Simulation summary

A Sn atom occupying a Ga lattice site in CsGaH4 (space group Pnma) (Sn doping level: 12.5%) was studied in N12, where its cell spin magnetic moment equals 1.001 μB and its max. atomic spin moment m_s equals 0.195 μB.
A Ti atom occupying an Ir lattice site in Cr3Ir (space group Pm-3n) (1 out of 8) was studied in r2SCAN, where its energy of substitution equals 0.4 eV.
Within AM05, a neutral Al-on-Hf antisite (site 2 of 5) in Hf12ZrAl3 (space group P4/mmm) (32-atom host supercell, chemical potentials taken from the elemental phases) (remark: doubtful: it includes the strain energy of another functional's geometry) is found to have a formation energy of -0.2 eV.
Within LAK, a neutral Po vacancy in a sheet of RhPoBr (calculated in a cell of 36 atoms) is found to have a computed widest DOS gap near the Fermi level E_F of 0.981 eV and a computed energy gap between occupied and unoccupied states of 0.981 eV.
Within HSE06, a Pb atom occupying a Ni lattice site in γ′-trinickel aluminide (space group Pm-3m) (1 out of 24) (remark: doubtful: the cell isn't fully relaxed) is found to have an energy of substitution of 2.6 eV.
A neutral Mo vacancy in Nb2MoRu (space group P4/mmm) (32-atom cell, from the pure elements) was studied in PBEsol, where its formation energy equals 2.3 eV.
The (010) surface of ZrCoGe (space group Pnma) (9.7 Å film) was studied in r²SCAN+rVV10, where its surface energy γ equals 2.5 J/m².
Within GW (G0W0@r²SCAN), Ga4Al5InP4Sb6 (space group Cm) is found to have a computed bandgap of 0.8 eV.
the Sc2Ag2C (11-20) surface (space group R-3m) (9.7 Å slab) was studied in HSEsol, where its electron work function equals 3.0 eV.
Within r2SCAN, the SrRuSn3 (100) surface (space group I4mm) (7.2 Å slab) is found to have an electron work function of 3.9 eV.
YNi6Ge6 (space group P6/mmm) was studied in PET-OMat-S (machine-learned potential), where its minimum optical phonon frequency ω_min at the Γ point (imaginary modes negative) equals -48.90 cm⁻¹.
The (010) surface of LaO2 (space group Amm2) (5.6 Å film) was studied in HSE06, where its computed direct band gap equals 4.037 eV.
the Zr2TiN (100) surface (space group Immm) (6.6 Å slab) was studied in r²SCAN+SOC, where its electron work function equals 2.9 eV.
Within HSE06, the HgZn2S2Se (11-20) surface (space group P3m1) (4.0 Å slab) is found to have a computed bandgap of 3.0 eV.
Experimentally, bulk PtSi (B31, Pnma) has a band gap of 0 eV (a metal, no gap). the platinum silicide (101) surface (space group I4/mcm) (8.0 Å slab) was studied in HSE06, where its computed bandgap equals 0.0 eV.
Within WC, ordered Mg0.4Cd0.6S0.2Te0.8 (space group Cm) is found to have a computed direct band gap of 1.041 eV.
A neutral Ga-on-P antisite (site 3 of 6) in In2Ga2P3As (space group Pm) (32-atom cell) was studied in PBEsol, where its max. atomic spin moment m_s equals 0.011 μB.
Within AM05, In substituting for Zn in BaMgZn2Al2 (space group P-3m1) (1 in 8) (remark: doubtful: it includes the strain energy of another functional's geometry) is found to have an energy of substitution of 0.0 eV.
CdZn2S3 (space group Cmc21) was studied in MACE-MPA-0 (machine-learned potential), where its incompressibility equals 64 GPa.
Within HISS, a Ga atom occupying a Mg lattice site (site 2 of 2) in β-magnesium molybdate (Ga doping level: 12.5%) (remark: doubtful: differences from other cells or methods may come from unequal k-meshes, smearings or other settings) is found to have a max. atomic spin moment m_s of 0.500 μB.
Within PET-OMat-S (machine-learned potential), a K atom occupying a Ba lattice site in BaFeNiP2 (space group Imm2) (1 out of 6) (remark: doubtful: the cell isn't fully relaxed) is found to have an energy of substitution of 1.2 eV.
Within r2SCAN, the Nb4SnSe8 (001) surface (space group F-43m) (15.8 Å slab) is found to have an average nearest-neighbor distance of 2.541 angstrom, a vertical distance between the film's topmost and bottommost nuclei of 13.78 angstrom and a minimum interatomic distance of 2.455 angstrom.
TiAu3Zn2 (space group P4/mmm) was studied in SCAN+rVV10, where its density of states within about 0.2 eV of the Fermi energy equals 0.426 states/eV per atom, its spin polarisation in the vicinity of the Fermi level equals 8.46 % and its max. atomic spin moment m_s equals 0.721 μB.
Within HSE06, an In atom occupying an Al lattice site (5-fold site) in La2CuGa4Al3 (space group C222) (1 out of 9) is found to have an energy of substitution of 0.4 eV.
Within PBEsol+D3, Ca2PbBr6 (space group P-31m) is found to have a computed bandgap of 3.5 eV.
Cr2Fe (space group Fmmm) was studied in PBEsol, where its minimum optical phonon frequency ω_min at the Γ point (imaginary modes negative) equals 143.1 cm⁻¹.
Within r2SCAN, Sc6PAs5 (space group C2/m) is found to have a lattice constant a of 6.675 angstrom, a cell parameter along the b axis of 11.56 angstrom and a cell parameter along the c axis of 6.673 angstrom.
Within r²SCAN+SOC, the MgLaSn (100) surface (space group I4/mmm) (6.8 Å slab) (remark: doubtful: it includes the strain energy of another functional's geometry) is found to have a surface energy γ of 1.1 J/m².
Within r²SCAN+D4, CeH2P2O6 (space group P-3m1) is found to have a computed bandgap of 1.7 eV.
A neutral In vacancy (site 1 of 2) in ordered Cs0.5K0.5InI2 (space group P2/m) (32-atom host supercell, chemical potentials taken from the elemental phases) was studied in LDA (remark: doubtful), where its formation energy equals 0.8 eV.
the FeBi2SnO6 (010) surface (space group P21/c) (12.0 Å slab) was studied in HSE12s, where its max. atomic spin moment m_s equals 3.594 μB.
Within r2SCAN, a Mg atom occupying an Ag lattice site (4-fold site) in Ba2Ag3GaAl4 (space group P-4m2) (Mg doping level: 8.33%) is found to have a density of states within about 0.4 eV of the Fermi energy of 0.521 states/eV per atom.